Calculated properties

LDA (VWN) predicts that rock-salt TaC (space group Fm-3m) (at 4 GPa) has a density of states within about 0.2 eV of the Fermi energy of 0.307 states/eV per atom and an average vF of 9.774 10⁵ m/s.

GGA-PBEsol predicts that Ba2PI (space group No. 166) has a frequency of the lowest Γ-point optical mode (negative values denote imaginary frequencies) of 57.71 cm⁻¹.